Crystal  Symmetry  System  Functional  Remark  Result  experiment
Fe3Co2Ni2  R3m  -  PET-OMat-S (machine-learned potential)  -  elastic tensor component C11 246.9 GPa; elastic tensor component C12 130.6 GPa; elastic tensor component C13 67.26 GPa; elastic tensor component C33 260.7 GPa; elastic tensor component C44 -83.76 GPa  -
Nb4V2CN5  P3m1, No. 156  neutral C monovacancy, 48-atom host supercell  PBEsol+DMFT  -  largest screened d-shell local moment in the paramagnetic phase 0.178 μ_B; maximum short-time (τ = 0) d-shell moment 1.720 μ_B  -
VCrCl4I2  C2/m  -  r²SCAN+rVV10  not the ground state  average nearest-neighbor distance around V (CN = 4) 2.382 Å; average nearest-neighbor distance around Cr (CN = 4) 2.351 Å  -
Hf5Ta2C7  C2/m, No. 12  C-site N (site 4 of 4), 1-in-21 replacement  DFT-r2SCAN  -  density of states within about 0.4 eV of the Fermi energy 0.212 states/eV per atom  -
MgC2  P4_2/mnm, No. 136  Mg-site Fe, 1-in-16 replacement  DFT-r2SCAN  -  calculated largest spacing between adjacent energy levels near the Fermi level 1.285 eV; calculated E_gap (HOMO-LUMO) 1.285 eV  -
Cu2ZrSTe2  P-1, No. 2  neutral Zr on the Cu site (next to 1 Cu, 2 S, 2 Te and 2 Zr), 24-atom host supercell  r²SCAN+D3(BJ)  -  calculated E_gap (HOMO-LUMO) 0.032 eV  -
Sr3V2O8  C2, No. 5  (1 0 0)-oriented surface, 4.4 Å thick  DFT-HSE06  -  calculated energy gap 4.96 eV  bulk Sr3V2O8 (rhombohedral, R-3m): optical gap = 3.85 eV (fundamental absorption boundary, optical absorption)
MgLaCu2Al  I-4m2, No. 119  (1 0 0)-oriented surface, 6.2 Å thick  DFT (LDA)  doubtful: it includes the strain energy of another functional's geometry  surface formation energy 1.23 J/m²  -
UCuBi2  P4/nmm  (100) surface, 4.5 Å film  HISS  not the ground state  total magnetic moment per atom 0.75 μB per atom  -
TaTiMoAl8Ni  P3m1, No. 156  -  optB88-vdW  -  density of states within about 0.4 eV of the Fermi energy 0.432 states/eV per atom  -
MnCoGa2  I4/mmm, No. 139  Ga-site Cd, 1-in-16 replacement  DFT-PBEsol  -  density of states within about 0.4 eV of the Fermi energy 0.698 states/eV per atom; total magnetic moment per cell 0.001 μ_B; largest local magnetic moment (spin contribution) 2.717 μ_B  -
Sr2ZnAsBi  Cmc2_1, No. 36  -  WC  doubtful: the gap is so narrow that the bands may be inverted  m_e* 0.46 m0  -
La8Sn5P  I-4, No. 82  neutral La monovacancy (9-fold site), 28-atom host supercell  rev-vdW-DF2  -  density of states within about 0.4 eV of the Fermi energy 0.713 states/eV per atom  -
Sc3AlO6  R-3, No. 148  O-site Br (site 2 of 2), 1-in-24 replacement  DFT-r2SCAN  -  total magnetic moment per cell 1 μ_B; largest local magnetic moment (spin contribution) 0.206 μ_B  -
Nb5In  P4/mmm, No. 123  (1 1 0)-oriented surface, 9.6 Å thick  HSEsol+SOC  doubtful: it includes the strain energy of another functional's geometry  surface formation energy 2.30 J/m²  -
MgScHf  -  (100) film, approximately 8 Å thick, with Ag on the outermost Mg sites  DFT-HSE06  -  electron work function 3.37 eV  -
RhPtNi2  I-4m2  (100) surface, 5.5 Å film  DFT-PBEsol  -  total magnetic moment per atom 0.56 μB per atom  -
ZrRuFeSn  F-43m, No. 216  (1 1 0)-oriented surface, 6.7 Å thick  r²SCAN+rVV10  -  calculated energy gap 0.00 eV  -
CuInCrS4  Imma  -  DFT-HSE06  -  density of states within about 0.4 eV of the Fermi energy 0.291 states/eV per atom; spin polarisation of the electronic states near the Fermi level 60.71 %; largest local magnetic moment (spin contribution) 2.874 μ_B  -
HgO  P3221  As substituting for Hg, 1 in 12  TM  doubtful: it includes the strain energy of another functional's geometry  ΔE_sub -0.87 eV  -
Sc3AlAs4S16  I-4  -  DFT-HSE06  -  ΔE_f -0.68 eV atom⁻¹  -
CdZn2Te3  C222_1, No. 20  Zn-site Ga (site 2 of 2), 1-in-8 replacement  SevenNet-0 (machine-learned potential)  -  ΔE_sub 0.29 eV  -
CuTiGe  P6_3mc, No. 186  (11-20)-oriented surface, 8.1 Å thick  WC  doubtful: it includes the strain energy of another functional's geometry  surface formation energy 1.89 J/m²  -
Cu2CdSnTe4  I-42m  Mn substituting for Cd, 1 in 4  DFT-HSE06  doubtful  calculated largest spacing between adjacent energy levels near the Fermi level 0.616 eV  -
Y3Ag3SnSe8  R-3m, No. 166  Ag-site Cd, 1-in-6 replacement  DFT-HSE06  -  calculated largest spacing between adjacent energy levels near the Fermi level 0.582 eV; calculated E_gap (HOMO-LUMO) 0.000 eV  -
Y6AuAg5  P2/m, No. 10  Y-site Ca (14-fold site), 1-in-12 replacement  DFT-r2SCAN  -  cell parameter a 5.118 Å; unit cell dimension b 7.239 Å; c-axis length 8.099 Å; average distance from the dopant site to its 14 nearest neighbors 3.382 Å; relative change in volume per atom 0.293 %  -
NaScSn2O6  R3, No. 146  -  DFT-r2SCAN  -  volume per atom 12.1 Å³/atom  -
CaCu3SiGe3O12  R-3  -  MACE-MPA-0 (machine-learned potential)  -  Voigt–Reuss–Hill shear modulus 116.5 GPa; modulus of elasticity (Hill average) 292.7 GPa; max. Γ phonon freq. (computed cell) 639.5 1/cm; ΔE_mix vs. Im-3 CaCu3Ge4O12 and Im-3 CaCu3Si4O12 3.075 meV/atom; ν_VRH 0.257; polycrystalline longitudinal sound velocity 7.835 km s⁻¹  -
PbCdSnTe3  Imm2  (010) surface, 12.6 Å film  DFT (LDA)  doubtful: it includes the strain energy of another functional's geometry  surface formation energy 0.25 J/m²  -
Ca4Bi4O8IBr3  Cm, No. 8  -  MACE-MPA-0+D3(BJ) (machine-learned potential)  -  incompressibility 51 GPa  -
Nb5Rh  P2/m  -  DFT-r2SCAN  -  incompressibility 195 GPa  -
InSiTe3  P-31m, No. 162  Te-site Ga, 1-in-18 replacement  rVV10  doubtful  ΔE_sub 1.17 eV  -